LAK on r²SCAN geometries predicts that an O atom (bonded to 2 Ga and 1 Zn; 1.51 Å from the defect) at interstitial H (charge -1; as a hydroxyl; nearest metals Ga at 2.4 Å, Zn at 2.6 Å, Ga at 2.6 Å, In at 2.7 Å and In at 2.9 Å) in a-InGaZnO4 (cooling rate 3 K/ps) (remark: such values missed their lab check; a learned potential made the glass; metals trap two of the electrons, and in HSE06 such forms are almost never as stable as charge +1; includes a lasting rearrangement of the glass) has a quadrupole coupling C_Q of ¹⁷O of 3.55 MHz.